At the MACE-MPA-0 (machine-learned potential) level, CaRh2O6 (P-31m) (remark: without LO-TO splitting) shows a top zone-centre optical mode of 572 cm^-1.
At the PET-MAD-S 1.6 (machine-learned potential) level, Zn$_{5}$Ca$_{3}$S$_{7}$Se (P3m1) (remark: without LO-TO splitting) shows a top zone-centre optical mode of 381 cm^-1.
At the PET-MAD-S 1.6 (machine-learned potential) level, Zn$_{3}$Pt$_{2}$Sc (P6/mmm) (remark: without LO-TO splitting) shows a top zone-centre optical mode of 297 cm^-1.
According to PBEsol, SnCdPb$_{2}$Te$_{4}$ (R3m) (remark: without LO-TO splitting) has a top zone-centre optical mode of 129 cm^-1.